Calculated properties

formula, space group, functional, "near-Fermi-level density of states (DOS, window half-width ≈ 0.2 eV) [states/eV per atom]"
LiZn₂GaMg, "I4̄m2, no. 119", AM05, 0.454